Computed values

[r2SCAN+rVV10//rev-vdW-DF2] surface step RhCl(CO)2* + H* → Rh(CO)2* + HCl* on an Rh(211) slab carrying 11.2 preadsorbed H atoms per nm², surface cell area 1.07 nm² (remark: the same calculation in rev-vdW-DF2 missed its lab check on clean surfaces' barriers; the barrier may be too low, as DFT didn't follow the whole path; DFT didn't follow the whole path; the slab's lower magnetic state isn't used): ETS − EIS, with the reactants adsorbed separately as the initial state = 1.54 eV
[RPBE//rev-vdW-DF2] reaction Ir(EtCp)(cod)* + O* → Ir(cyclo[C(CHCH3)CHCHCHCH])(cod)* + OH* on Ir(211) precovered with 7.7 O per nm², 1.82 nm² cell, cod: 1,5-cyclooctadiene: ETS − EIS, with the reactants adsorbed separately as the initial state = 0.52 eV